DFT results

Q: What does PBE give for In₃PSb₂ [Cmmm] (remark: doubtful: the cell's symmetry or starting geometry may have kept it from a lower structure)?
A: The density of states within about 0.4 eV of the Fermi level is 0.568 states/eV per atom and the energy relative to the I4/mmm order is 18.26 meV/atom.

Task: estimate the PBE result for a nanosheet of Bi₅SbS₉ (biaxial in-plane strain ε = +1%).
Answer: energy relative to the unstrained cell 1.314 meV/atom and mean in-plane stress, positive in tension 0.850 N/m

Q: What does GW (G₀W₀@PBE) give for wurtzite MgS [P63mc] (+1.6% biaxial strain in the (0001) plane, other dimensions held)?
A: The computed smallest direct gap is 4.872 eV.

Task: estimate the PET-MAD-S 1.6 (machine-learned potential) result for wurtzite InN [P6₃mc] (uniaxial [0001] strain of -1.5%, laterally clamped).
Answer: lowest optical phonon at the zone centre (negative if imaginary) 87.76 cm⁻¹